With GGA-PBEsol, we obtain for tetragonal CuInSn [P42/mmc, no. 131] (lattice parameters set to AuInSn values) a room-temperature resistivity of 12.3 μΩ·cm.

With r²SCAN, we obtain for hexagonal SrMgZn4 [P6/mmm, no. 191] a room-temperature resistivity of 10.1 μΩ·cm.